With GGA-PBEsol, we obtain for TiCrCo10 (space group P1) (remark: doubtful) a heat of formation of 0.0 eV per atom.
Calculations on Li₂H₈AsPC₂O₆ (space group P2₁, #4) with MACE-MPA-0+D3(BJ) (machine-learned potential) yield a heat of formation of -1.2 eV per atom.